Simulation summary

With r2SCAN+rVV10, we obtain for C₈H₁₀O₅ in P2₁ a carbon 2p occupation number per atom of 2.6, an occupied C 2p band center relative to the valence band maximum of -4.83 eV, a hydrogen 1s occupation number per atom of 0.6, an occupied H 1s band center relative to the valence band maximum of -5.26 eV, an oxygen 2p occupation number per atom of 4.6 and an occupied O 2p band center relative to the valence band maximum of -3.37 eV.